Compound & Case & Functional & B–O(leaving group) distance [Å] & Imaginary-mode frequency ν$_{i}$ (magnitude) [1/cm] \\
\hline
third transition state in the aqueous cleavage of the B-O bond of B(OH)2-OSi(OH)3 (a cluster model of borosilicate glass) by OH⁻ & 6 further explicit waters, etchant at 1 mol/L, associative path; at this point: B-O breaks & B3LYP-D4/C-PCM & 2.070 & 228 \\